Simulation summary

| Compound | Symmetry | Theory | Remark | Maximum zone-center phonon frequency (no LO-TO splitting) [cm^-1] |
|---|---|---|---|---|
| SrNbIr | P4/nmm | DFT (PBEsol) | without LO-TO splitting | 248 |
| AlGaHf | P4/nmm | PET-MAD-S 1.6 (machine-learned potential) | without LO-TO splitting | 339 |
| Zr₂Ni₂Ge₃ | Cmcm | MACE-MPA-0 (machine-learned potential) | without LO-TO splitting | 292 |
| Al₂Ag₂Ba | P4/nmm | DFT (PBEsol) | without LO-TO splitting | 241 |
| Ni₂PtCo₃Fe₄ | P4mm | MACE-MPA-0 (machine-learned potential) | without LO-TO splitting | 248 |
| Au₄Pd₃Y | I4/mmm | MACE-MPA-0 (machine-learned potential) | without LO-TO splitting | 164 |
| AlRu₂La₂ | Immm | DFT (PBEsol) | without LO-TO splitting | 343 |
| Sb4Se3Te3 | Immm | DFT (PBEsol) | without LO-TO splitting | 147 |
| MoCoNi2 | I4/mmm | DFT (PBEsol) | without LO-TO splitting | 272 |
| AlCuPtTi | F4̄3m | PET-OMat-S (machine-learned potential) | without LO-TO splitting | 274 |
| Heusler InPd₂Ti | - | DFT (PBEsol) | without LO-TO splitting | 186 |
| GaAu₂MgBa | I4̄m2 | DFT (PBEsol) | without LO-TO splitting | 236 |
| LaRh6In5 | Cmmm | DFT (PBEsol) | without LO-TO splitting | 197 |
| CoOsF6 | R-3 | CHGNet 0.3.0 (machine-learned potential) | without LO-TO splitting | 540 |
| In₃SbS₆ | P2₁/m | MACE-MPA-0 (machine-learned potential) | without LO-TO splitting | 331 |
| Ta₂Zr₄C₅ | C2/m | MACE-MPA-0 (machine-learned potential) | without LO-TO splitting | 652 |
| ScPoBr | Pmmn | BEEF-vdW | without LO-TO splitting | 235 |
| AgIrGe₂ | Pmn2₁ | MACE-MPA-0 (machine-learned potential) | without LO-TO splitting | 216 |
| In₄P₂AsSb | P3m1 | PET-OMat-S+D3(BJ) (machine-learned potential) | without LO-TO splitting | 306 |
| Ta3Pt4 | I4/mmm | PET-OMAD-S (machine-learned potential) | without LO-TO splitting | 186 |
| Nb₄GeC₂Sb | P6̄m2 | PET-OMAD-S (machine-learned potential) | without LO-TO splitting | 607 |
| Ta₂AlScO₈ | Cmmm | DFT (PBEsol) | without LO-TO splitting | 824 |
| Cu₇Ag₂ | P3̄1m | PET-OMat-S (machine-learned potential) | without LO-TO splitting | 220 |
| V₂Ti₂C₃ | C2/m | DFT (PBEsol) | without LO-TO splitting | 734 |